[DFT-r2SCAN] CoAu2NiIn [P3m1], on the lattice of CoAu2AgIn: net magnetization = 0.47 μB/atom
[BEEF-vdW] CrRu2ZnCd intermetallic [Pmmn], with the lattice vectors of CrRu2ZnGa: net magnetization = 0.09 μB/atom